Simulation summary

Q: What does PBEsol on r²SCAN+rVV10 geometries give for a free-standing (-111) film of 6 cation layers cut from monoclinic (P21/c) ZrO2 (2×1 cell, bare, doped with 2 Al for Zr and 1 O vacancy per 89 Å² cell, dopants in the outermost cation layer) (remark: the same calculation in r2SCAN+rVV10 missed its lab check)?
A: The dopant segregation energy referenced to the central layers of the film (negative values favour segregation) is -0.848 eV per Al.